According to PBE0, CaBa₂O₃ [#164] has a theoretical least direct gap of 4.54 eV, a density of 5.41 g/cm³ and an energy above competing phases of 87 meV/atom.

According to HSE06, GaHg₂AgSe₄ [#121] has a volume of 27 Å³/atom.